Calculated properties

[optB88-vdW//rev-vdW-DF2] the reaction SiCl3I* → SiCl3* + I* on Si/Ti-terminated C54-TiSi2(131) (axes a < b < c) (remark: the same calculation in rev-vdW-DF2 missed its lab check; an adsorbate has partly split; it probably has a faster way to split): activation barrier from the adsorbed reactant = 0.20 eV
[r2SCAN+rVV10] Si0.5Ge0.5(100)-2×1 with one Cl saturating the dangling bond of each dimer atom, etch step (*Ge)(*Si)GeCl2 + H(g) → (*Ge)GeHCl2 + *Si• (H• breaking the Ge-Si back bond, from the Ge side; once the site has reacted with 1 Cl2), at a site with one Ge that starts bonded to Cl at 2.18, Cl at 2.27, Si at 2.44 and Ge at 2.52 Å, whose 2.44 Å bond breaks, 1.22 nm² cell (remark: includes the strain of a crowded layer; one random arrangement of the alloy): Ge-H distance at the transition state (a bond that the reaction forms) = 2.81 Å, Ge-Si distance at the transition state (a bond that the reaction breaks) = 2.45 Å
[r2SCAN+rVV10] a shorted capacitor of polar (Pca21) ZrO2 (001) between Ti-ended TiN(111) electrodes, 8 cation planes thick, rock-salt TiN strained to fit the film, abrupt single-domain model, polarization counted from cubic fluorite, with 1/2 H added for each outermost cation at its top interface, polarized toward the top interface (remark: not checked against measurements): out-of-plane polarization in the film's middle as a share of the bulk's = 93 %
[rev-vdW-DF2//r2SCAN+rVV10] InP(110) + 10.9 Br/nm² (adsorbed on the bare surface), reaction 1/2 Br2(g) → Br(surface), periodic surface cell, 1.47 nm² in area (remark: r2SCAN+rVV10 missed its lab check on metals; a rebuilt layer, which a real surface needn't reach): mean reaction energy (from zero up to this coverage) = -1.30 eV, mean reaction energy (from 8.2 per nm² up to this coverage) = -0.94 eV
[TASK on r2SCAN geometries] substitutionally Te-doped InAlP2 (P-4m2, 3.12% of P sites, 6.8×10²⁰ cm⁻³), ordered alloy, neutral dopants in a periodic supercell, undoped r2SCAN lattice parameters, without SOC (remark: the same calculation in HSE06 missed its lab check; the sampled k-points may miss some valleys): optical effective mass (undoped host with as many electrons in jellium) = 0.472 m_e, unscreened plasma energy (undoped host with as many electrons in jellium) = 1.41 eV
[ωB97M-V//ωB97X-D3(BJ)] gas-phase proton-transfer ligand exchange between MoOCl3 and HN(CH3)2 forming MoO(N(CH3)2)Cl2 + HCl: Eckart tunneling factor at the highest transition state (100 °C) = 1.1, Eckart tunneling factor at the highest transition state (200 °C) = 1, Eckart tunneling factor at the highest transition state (300 °C) = 1, Eckart tunneling factor at the highest transition state (400 °C) = 1
[rev-vdW-DF2] 4-layer GaSe in the AbbA-BaaB-AccA-CaaC stacking order, registry given bottom first, anions in caps (remark: not checked against measurements): lattice constant (fixed at the lone layer's) = 3.783 Å, electrostatic potential step (vacuum above minus below) = -23.2 mV, out-of-plane 2D polarization (positive upward) = -0.205 pC/m
[r2SCAN+rVV10] HCOOH on amorphous HfO2 (6.7 F per nm²), non-dissociative adsorption, θ = 0.84 nm⁻² (remark: one small patch, and a learned potential made the glass; the surface is metastable, as it has a lower form; at best metastable, as a reacted form is lower in r2SCAN+rVV10; a bond of the surface opens): deformation energy of the surface = 0.96 eV, deformation energy of the adsorbate = 0.28 eV, interaction energy of the deformed adsorbate and surface = -2.82 eV, nonlocal dispersion term of the adsorption energy = -0.20 eV, zero-point energy change on adsorption = 0.06 eV, highest harmonic wavenumber of the adsorbate = 3127 cm-1
[HSE06 hybrid DFT] zinc-blende GaAs (F-43m), Be on Ga's site next to a vacancy of As, charge +1, spin 1/2, about Cs symmetry, nucleus: Ga with 3 As at 2.45 to 2.46 Å, with the most spin (remark: this charge is never the stable one; the isotropic part lacks core polarization): principal ⁶⁹Ga hyperfine value (smallest in size) = 825 MHz, principal ⁶⁹Ga hyperfine value (middle in size) = 826 MHz, principal ⁶⁹Ga hyperfine value (largest in size) = 1043 MHz
[r2SCAN+rVV10] unsupported 8-cation-layer Hf0.5Zr0.5O2 (100) slab cleaved from the tetragonal P42/nmc phase, indexed using lattice parameters 3.6, 3.6 and 5.2 Å, Hf planes alternating with Zr planes, 1 additional peroxidic O per 37 Å² on each of the two surfaces (remark: not checked against measurements; the bare film is only metastable; it may have no barrier to the lower form; only metastable): energy change from the bare film (per O added as a peroxide, taking up O2, negative if favorable) = -0.037 eV, change in ionisation energy from the bare film (from the bulk band edge, mean of both faces) = -0.22 eV
[PBE0-D3(BJ)/SMD//B3LYP-D4] oxidative reaction between the HO2⁻ ion and the Ge–H bond of GeH(SiH3)2–H (model cluster for SiGe) in aqueous medium, oxidation in a single elementary step, 1 molar etchant, 3 more waters included explicitly (remark: this method missed its lab check): Gibbs energy of the reactant complex relative to the separated reactants (25 °C) = 22.0 kJ/mol, Gibbs energy of the transition state relative to the separated reactants (Ge-O forms, H-O forms, Ge-H breaks, O-O breaks and H transfer, 25 °C) = 108.5 kJ/mol, Gibbs energy of the product complex relative to the separated reactants (25 °C) = -332.7 kJ/mol
[ωB97M-V/C-PCM//B3LYP-D4] breaking of the Al-O bond by H3PO4(aq) in aluminum silicate modeled as the cluster Al(OH)2(H2O)-OSi(OH)3, extra explicit waters: 3, etchant: 1 M, path: new group binds to the metal first (remark: this method missed its lab check; the metal has fewer neighbors than in many solids, so may react far more easily than its film; the metal may hold too few waters; ωB97M-V's barriers on metals are below measured ones; forms with a further bridge, which can be much lower, were left out): log10 of the Eyring rate per bond in s⁻¹ (25 °C, 1 mol/L of etchant) = 4.8
[r2SCAN+rVV10 with HSE06 band edges] α-arsenic(III) selenide, W-for-As substitution (W_As), Wyckoff 4e, CN = 3 (Se), ⟨d⟩ = 2.43 Å, best-case growth for incorporation, μ − μ(element) = -1.38 eV for W and 0 eV for As (remark: a lower state may be missing; not checked against measurements): formation energy with Fermi level at valence band top (charge +3) = 1.81 eV, formation energy with Fermi level at valence band top (charge +2) = 1.90 eV, formation energy with Fermi level at valence band top (charge +1) = 2.55 eV, formation energy with Fermi level at valence band top (charge 0) = 3.15 eV, formation energy with Fermi level at valence band top (charge -1) = 4.53 eV, formation energy with Fermi level at valence band top (charge -2) = 6.61 eV
[LAK on r2SCAN geometries] Mn-doped InGaZnO4 (R3m, 11.1% of Zn sites substituted, 1.4×10²¹ cm⁻³), Ga/Zn layer-ordered crystal, periodic neutral dopants, pristine r2SCAN cell, no SOC (remark: not checked against measurements; the valence band edge is ill-defined): theoretical mean energy of the third-lowest majority-spin Mn d level in the gap (above the valence band edge) = 1.70 eV, theoretical bottom of the third-lowest majority-spin Mn d level in the gap (above the valence band edge) = 1.66 eV, theoretical top of the third-lowest majority-spin Mn d level in the gap (above the valence band edge) = 1.72 eV, filling of the third-lowest majority-spin Mn d level in the gap = 100 %, share on Mn of the third-lowest majority-spin Mn d level in the gap = 71 %
[optB88-vdW on rev-vdW-DF2 geometries] clean Rh(111), ordered monolayer of the phosphonic acid C10H6F17O3P (R-PO(OH)2 → RPO3H* + ½ H2, R = 1H,1H,2H,2H-perfluorodecyl), Γ = 2.3 molecules nm⁻², 1/cell (remark: this kind of calculation missed its lab check; such changes were mostly too negative; noisy by about 0.05 eV): change in work function on coating = -0.50 eV
[PBE0-D3(BJ) on r2SCAN+rVV10 geometries] borosilicate glass with four B to 15 Si (modelled as Si30B8O72), reaction B-O + HCl → B-Cl + H-O of one molecule with one B-O bond, at one 1.37 Å bond picked as typical, with the attacked B bonded to 3 O, and the leaving O to 1 B and 1 Si at an angle of 131° to the bond (remark: the same calculation in r2SCAN+rVV10 missed its lab check on reaction energies; the glass is a bond-switching model): reaction energy (from the free gas and the empty glass, negative if favourable) = 0.54 eV
[dielectric-dependent r2SCAN hybrid on r2SCAN geometries] carbon (Fd-3m), sulfur impurity on a carbon site at a pure-edge Lomer dislocation, Burgers vector 1/2⟨110⟩, line along ⟨110⟩, glide plane (001), core structure: 5/7 ring, one defect per 10.1 Å of line (remark: the same calculation in r2SCAN missed its lab check in Si; the crystal between the cell's cores is strongly sheared): binding energy to the dislocation (positive if they attract, Fermi level at mid-gap, charge 0 at the core and +1 in the bulk) = 5.89 eV
[RPBE ΔSCF on r2SCAN+rVV10 geometries] p(2×2)-O/Ir(111) (0.25 ML, fcc hollow), Br atom (bonded to 3 Ir of the surface; Br-surface Ir 2.54 to 2.80 Å) of reacted SiBr4 (split into Br2Si (on Ir and O) and 2 × Br (on Ir)), coverage = 0.98/nm2 (remark: its lab check passed, but had no case like this; other products may be lower): core-level Br 3d5/2 binding energy (from the Fermi level, calibrated to one measured line) = 68.63 eV
[rev-vdW-DF2] hydroxylated α-cristobalite SiO2(101) (single silanols, 4.9 OH/nm²), band of the O-H stretch of weakly hydrogen-bonded OH bonded to Si (the lower in wavenumber of 2 such; 2 modes per cell) at the reacting site before the step O-H* + SiMe3(OEt) → O-SiMe2(OEt)* + CH4, computational cell 1.6 nm² in area (remark: not checked against measurements): infrared intensity (per cell, field normal to the surface) = 33 km/mol
[RPBE//rev-vdW-DF2] the reaction Cu(iPr-amd)* → Cu(CH3CH(CH2)NC(CH3)NCH(CH3)CH3)* + H* on Al-terminated θ-CuAl2(001) precovered with 0.5 iPr-amd per nm², 1.83 nm² cell, iPr-amd: N,N'-diisopropylacetamidinate (remark: the surface itself rearranges): activation barrier from the adsorbed reactant = 2.09 eV, energy of the transition state relative to the gas-phase reactant = -0.56 eV, energy of the transition state less that on the clean surface, both relative to the gas = 0.72 eV
[r2SCAN meta-GGA] amorphous InGaO_x (In/Ga = 2/1), In atom (bonded to 6 O; 3.05 Å from the defect) at interstitial H (charge +1; as a hydroxyl; nearest metals Ga at 2.4 Å, In at 2.6 Å, Ga at 2.8 Å, Ga at 2.9 Å and In at 3.0 Å) (remark: such values missed their lab check, which had only other elements; a learned potential made the glass): quadrupole coupling C_Q of ¹¹⁵In = 225 MHz, field-gradient asymmetry η = 0.03
[LAK on r2SCAN geometries] amorphous indium gallium zinc oxide with an atomic ratio of In:Ga:Zn = 2:3:1, O atom (bonded to 2 In and 1 Ga; 3.26 Å from the defect) at an O vacancy holding one H (charge +1; as H on metal; the missing O was bonded to 3 In and 1 Ga; nearest metals In at 2.3 Å, In at 2.4 Å, Ga at 2.4 Å, In at 2.5 Å and Ga at 2.8 Å) (remark: such values missed their lab check; a learned potential made the glass): quadrupole coupling C_Q of ¹⁷O = 4.75 MHz
[CCSD(T)//ωB97X-D3(BJ)] gas-phase dissociation ZnH(NHtBu) → Zn(NHtBu) + H (remark: not checked against measurements): bond dissociation energy at 0 K = 3.51 eV
[r2SCAN meta-GGA] amorphous In-Ga oxide (In:Ga = 1:5), O atom (bonded to 1 In and 2 Ga; 3.33 Å from the defect) at an O vacancy (charge +2; the missing O was bonded to 1 In and 2 Ga; nearest metals In at 1.9 Å, Ga at 2.0 Å, Ga at 2.6 Å, Ga at 2.7 Å and In at 3.3 Å) (remark: such values missed their lab check; a learned potential made the glass; includes a lasting rearrangement of the glass): quadrupole coupling C_Q of ¹⁷O = 5.95 MHz, field-gradient asymmetry η = 0.04